As2 Te1 (P$\bar{3}$m1, #164), neutral Te vacancy defect (v$_{\mathrm{Te}}$) (3-fold site), Te-rich limit, 63-atom supercell by HSE06+D3(BJ) (remark: doubtful: it includes the strain energy of another functional's geometry) -> defect formation energy 1.84 eV
VFeIrRh (I-4m2), neutral Fe-on-Rh antisite, 32-atom cell, from the pure elements by r²SCAN (remark: doubtful) -> defect formation energy 0.90 eV
Ba1 Pd1 Se2 (Cmcm, #63) by PET-OMat-S+D3(BJ) (machine-learned potential) -> θ$_D$ from elastic constants 188.3 K
Ag3 Hg2 In3 Se6 Te2 (P1, #1) by PET-MAD-S 1.6 (machine-learned potential) -> volume 29.7 Å^3/atom
open-framework Si (Si24), substitutional S (S$_{\mathrm{Si}}$) (site 1 of 3), 1 in every 60 substituted by HSE -> computed largest spacing between adjacent energy levels near the Fermi level 0.480 eV, computed energy gap between occupied and unoccupied states 0.082 eV; vs measured: undoped Si (Si24, orthorhombic, Cmcm): band gap = 1.3 eV (direct, approximate value)
SrAgSi (I-4m2), neutral N interstitial, 30-atom cell, from the pure elements by r²SCAN -> defect formation energy -1.06 eV
stannite Cu2CdSiTe4 (I-42m), Mo substituting for Cu, 1 in 8 by EV93 (remark: doubtful) -> net μ$_{spin}$ per cell 0.952 μB
MgNiSn2 (Cmmm), (100) surface, 11.5 Å film by GGA-PBEsol -> surface energy per unit area 0.87 J m-2
Co3 Si1 (Cmcm, #63), (010) face, 11.0 Å thick film by BEEF-vdW (remark: doubtful: it includes the strain energy of another functional's geometry) -> surface energy per unit area 2.53 J m-2
B2 Ca1 Pd1 Pt6 Sr2 (C2/m, #12), Ag dopant on a Pt site (Ag$_{\mathrm{Pt}}$), 1 in every 18 substituted by PET-MAD-S 1.6 (machine-learned potential) -> ΔE$_{sub}$ 1.58 eV
S2 Sb2 Te1 (R$\bar{3}$m, #166), isolated sheet, thickness of 2 layers by r²SCAN+D3(BJ) -> ionization potential (IP) 5.95 eV
Cu2 Se4 Si1 Zn1 (Pmn2$_1$, #31), Sb dopant on a Cu site (Sb$_{\mathrm{Cu}}$), 1 in every 8 substituted by r²SCAN -> computed largest spacing between adjacent energy levels near the Fermi level 0.568 eV, computed energy gap between occupied and unoccupied states 0.568 eV; vs measured: undoped Cu2 Se4 Si1 Zn1 (orthorhombic, wurtzite-derived, Pmn21): band gap = 2.2 eV
Ba6 Ir1 Pt1 (R$\bar{3}$, #148), (11$\bar{2}$0) face, 11.4 Å thick film by vdW-DF-cx -> DOS within ~0.2 eV of E$_F$ 0.984 states/eV per atom
Al1 Cu7 (R$\bar{3}$m, #166), (11$\bar{2}$0) face, 3.9 Å thick film by r²SCAN -> DOS within ~0.2 eV of E$_F$ 0.342 states/eV per atom
CaBi2O6 (P-31m) by GGA-PBEsol -> C$_{33}$ 85.58 GPa, C$_{44}$ 38.88 GPa, isotropic Poisson ratio (VRH) 0.297, speed of sound (longitudinal, polycrystalline) 4.494 km/s, polycrystalline shear wave velocity 2.413 km/s, θ$_D$ from elastic constants 327.4 K
TaW2Mo5 (P42/mmc) by rev-vdW-DF2 -> DOS within ~0.4 eV of E$_F$ 0.502 states/eV per atom